First-principles data

Compound  Symmetry  Case  Functional  Surface energy [J/m2]
trigonal TiNiGe  P3m1  (01-11) surface, spin-paired calculation  r2SCAN meta-GGA  2.27
MnSnO4  I41md  (310) surface  r2SCAN+U  1.33